Calculations on a surface Co atom (bonded to 9 Co, and to Cl of the adsorbate; 0.1 Å above the adsorbate-free surface's top heavy atom; one of 5 alike) beside reacted SiCl4 (split into Cl2Si (on Co) and 2 × Cl (on Co)) on bare Co(0001) (coverage 1.19 per nm²) with PBEsol ΔSCF on r²SCAN+rVV10 geometries (remark: its lab check passed, but had no case like this; other products may be lower; about the mean of a spin-split line) yield a Co 2p3/2 binding energy shift relative to the substrate peak of -0.21 eV.

With RPBE ΔSCF on r²SCAN+rVV10 geometries, we obtain for a surface Co atom (bonded to 7 Si, and to S of the adsorbate; 0.3 Å below the adsorbate-free surface's top heavy atom) beside intact adsorbed MeSH on CoSi2(111) (bare, Si-Co-Si termination) (surface concentration Γ = 0.91 nm⁻²) (remark: its lab check passed, but had no case like this) a Co 2p3/2 binding energy shift relative to the substrate peak of -0.15 eV.

With r²SCAN ΔSCF on r²SCAN+rVV10 geometries, we obtain for a Co atom (bonded to 5 C and Co, and to 2 Al and Ru of the surface) of intact adsorbed dicobalt hexacarbonyl tert-butylacetylene on clean RuAl(110) slab (surface concentration Γ = 1.00 nm⁻²) (remark: not checked against measurements; at best metastable, as a reacted form is lower; less sure for a transition metal in a compound) a core-level Co 2p3/2 binding-energy shift (relative to Co bonded to 5 C and Co in gaseous CCTBA, after adding the adsorbate-free surface's work function) of -3.06 eV, an initial-state part of the Co 2p3/2 shift (relative to Co bonded to 5 C and Co in gaseous CCTBA, after adding the adsorbate-free surface's work function) of -0.78 eV and a final-state (screening) part of the Co 2p3/2 shift (relative to Co bonded to 5 C and Co in gaseous CCTBA, after adding the adsorbate-free surface's work function) of -2.28 eV.

With r²SCAN ΔSCF on r²SCAN+rVV10 geometries, we obtain for a Co atom (in C6H5CoO; bonded to 6 C, and to 2 Rh of the surface) of the adsorbed product of the step CoCp(CO)2 → Co(C5H5)(CO)* + CO* on clean Rh(111) surface (surface concentration Γ = 1.01 nm⁻²) (remark: not checked against measurements; the product may have lower forms; less sure for a transition metal in a compound) a core-level Co 2p3/2 binding-energy shift (relative to Co bonded to 7 C in gaseous CoCp(CO)2, after adding the adsorbate-free surface's work function) of -2.62 eV, an initial-state part of the Co 2p3/2 shift (relative to Co bonded to 7 C in gaseous CoCp(CO)2, after adding the adsorbate-free surface's work function) of 0.63 eV and a final-state (screening) part of the Co 2p3/2 shift (relative to Co bonded to 7 C in gaseous CoCp(CO)2, after adding the adsorbate-free surface's work function) of -3.25 eV.

With RPBE ΔSCF on r²SCAN+rVV10 geometries, we obtain for a Co atom (bonded to 4 C, and to 2 Si and 2 Ni of the surface) of intact adsorbed CoCp(CO)2 on bare NiSi(010), in the setting Pnma, whose b is the shortest axis (coverage 0.89 per nm²) (remark: not checked against measurements; the thin slab distorts; the surface is metastable, as it has a lower form; partly dissociated, with a bond stretched by over 18%; a bond of the surface opens; less sure for a transition metal in a compound) a core-level Co 2p3/2 binding-energy shift (relative to Co bonded to 7 C in gaseous CoCp(CO)2, after adding the adsorbate-free surface's work function) of -2.96 eV.